SnAs2O6 (P-31m) by HSE06 with spin-orbit coupling where it matters, over all directions => electron band mass 0.35 mₑ
magnesium zinc sulfide Mg4ZnS5 (P21) by r2SCAN, without spin-orbit coupling, over all directions => electron band mass 0.28 mₑ
barium oxide (P63/mmc) by r2SCAN, without spin-orbit coupling, over all directions => electron band mass 0.63 mₑ [experiment: BaO (phase not stated): electron mass = 0.86 m_e (500 to 700 K, polaron, Hall mobility)]
Li2BaGeS4 (I-42m) by r2SCAN, without spin-orbit coupling, over all directions => electron band mass 0.46 mₑ
orthorhombic MgSiN2 (Pna21) by HSE06 with spin-orbit coupling where it matters, over all directions => electron band mass 0.37 mₑ
gallium aluminum oxide GaAl3O6 (P-1), carriers: electrons by HSE06 with spin-orbit coupling where it matters, over all directions => electron band mass 0.38 mₑ
Sc2(CN2)3 (R-3c) by r²SCAN => electron band mass 2.05 mₑ
Mg2ZnO3 (I4/mmm) by HSE06 with spin-orbit coupling where it matters, over all directions => electron band mass 0.32 mₑ
MgGa2SiN4 (I-42m) by r2SCAN, without spin-orbit coupling, over all directions => electron band mass 0.28 mₑ
alpha-gallium phosphate (P3121) by HSE06 with spin-orbit coupling where it matters, over all directions => electron band mass 0.51 mₑ
CdZnSeS (P222) by r2SCAN, without spin-orbit coupling, over all directions => electron band mass 0.15 mₑ
ZnCN2 (I-4m2) by r²SCAN => electron band mass 0.67 mₑ
lutetium actinium sulfide LuAcS3 (Pnma) by r2SCAN+rVV10, without spin-orbit coupling, over all directions => electron band mass 1.05 mₑ
Ac3AuSiSe7 (P63) by r2SCAN+rVV10, without spin-orbit coupling, over all directions => electron band mass 0.77 mₑ
gallium arsenate (Pnma) by r2SCAN+rVV10 => electron band mass 0.36 mₑ
Be2Si2C3 (I-4m2) by r2SCAN, without spin-orbit coupling, over all directions => electron band mass 0.32 mₑ
HgGa2Se2 (R-3m) by r²SCAN => electron band mass 0.15 mₑ
Ba2(SO4)2·H2O (P3121), carriers: electrons by HSE06 with spin-orbit coupling where it matters, over all directions => electron band mass 0.60 mₑ
SbO(AsO4) (P21/c) by r2SCAN+rVV10 => electron band mass 0.37 mₑ
Ag2HgSiO4 (Fmm2) by HSE06 with spin-orbit coupling where it matters, over all directions => electron band mass 0.34 mₑ
ZnBeSi2N4 (Pmc21) by HSE06 with spin-orbit coupling where it matters => electron band mass 0.49 mₑ
Ga2Ge2O7 (C2/c), carriers: electrons by HSE06 with spin-orbit coupling where it matters, over all directions => electron band mass 0.33 mₑ
ZnBe4S5 (I-4) by r2SCAN, without spin-orbit coupling, over all directions => electron band mass 0.41 mₑ
gallium vanadium chloride GaVCl3 (R3c) by r2SCAN+rVV10 => electron band mass 1.53 mₑ
GeAs2O7 (P1) by r2SCAN+rVV10 => electron band mass 0.48 mₑ
tetragonal BaTiO3 (P4mm) by HSE06 with spin-orbit coupling where it matters, over all directions => electron band mass 0.68 mₑ [experiment: electron mass = 6.5 m_e (n-type)]
BeGeO3 (P63cm) by r2SCAN, without spin-orbit coupling, over all directions => electron band mass 0.41 mₑ
LiZnSnSbO6 (R3) by r2SCAN+rVV10 => electron band mass 0.32 mₑ
MnFeSnSb2(PO4)6 (R3), carriers: electrons by HSE06 with spin-orbit coupling where it matters, over all directions (remark: without spin-orbit coupling) => electron band mass 0.63 mₑ
barium metaniobate (Pmma) by HSE06 with spin-orbit coupling where it matters, over all directions => electron band mass 0.65 mₑ
BaMg2CdGa2Ge2O10F2 (C2), carriers: electrons by HSE06 with spin-orbit coupling where it matters, over all directions => electron band mass 0.41 mₑ
w-boron nitride by r²SCAN => electron band mass 0.41 mₑ